When Ti2TaNbSi4 [Pmmm, No. 47] is calculated with DFT-r2SCAN, the density of states N(E) averaged over approximately EF ± 0.4 eV is 0.453 states/eV per atom.
We ran DFT-r2SCAN on B substituting for C in SiC [I4/mmm] (under +2% of biaxial strain in the (001) plane, 1 in 16) and found that its density of states N(E) averaged over approximately EF ± 0.4 eV is 0.149 states/eV per atom.
We ran DFT-PBE on the (010) surface of PdSn [Pnma] (3.9 Å film) and found that its density of states N(E) averaged over approximately EF ± 0.4 eV is 0.477 states/eV per atom.
We ran DFT-PBE on Fe_i (q = 0) in FeZr2 [I4/mcm, No. 140] (calculated in a cell of 24 atoms) and found that its density of states N(E) averaged over approximately EF ± 0.4 eV is 1.019 states/eV per atom.
When Bi_Ti in MoTiN2 [P-6m2, No. 187] (site fraction 1/9) is calculated with r2SCAN+rVV10, the density of states N(E) averaged over approximately EF ± 0.4 eV is 0.360 states/eV per atom.
When Cd_In in Cu3Au-type InPt3 (site fraction 1/8) is calculated with optB88-vdW, the density of states N(E) averaged over approximately EF ± 0.4 eV is 0.686 states/eV per atom.
When Sn_As in Th4AsP3 [Im-3m, No. 229] (site fraction 1/4) is calculated with DFT-r2SCAN, the density of states N(E) averaged over approximately EF ± 0.4 eV is 0.677 states/eV per atom.
We ran DFT-PBEsol on F_N in Ti4C3N [Pm-3m, No. 221] (site fraction 1/4) and found that its density of states N(E) averaged over approximately EF ± 0.4 eV is 0.265 states/eV per atom.